First-principles data

- wurtzite GaN (space group P63mc), interstitial Ir, charge +2, spin 1/2, about Cs symmetry, nucleus: Ga with 4 N at 1.89 to 2.12 Å and 1 Ir at 2.54 Å, 2.54 Å from the atom with the most spin: HSE06 (remark: this charge is never the stable one; the isotropic part lacks core polarization) isotropic ⁶⁹Ga hyperfine coupling a -53.3 MHz, axial ⁶⁹Ga hyperfine coupling b (A∥ = a + 2b) 1.55 MHz
- beta-Ga2O3 (space group C2/m), Mg on Ga's site next to Zn on Ga's site, charge 0, spin 1, on the Ga site with 4 O at a mean 1.84 Å and the Ga site with 6 O at a mean 2.00 Å, about C1 symmetry, nucleus: Ga with 4 O at 1.81 to 1.89 Å, 1.89 Å from the atom with the most spin: HSE06 (remark: the ground state is unsure; the isotropic part lacks core polarization) isotropic ⁶⁹Ga hyperfine coupling a -37.7 MHz, axial ⁶⁹Ga hyperfine coupling b (A∥ = a + 2b) -0.57 MHz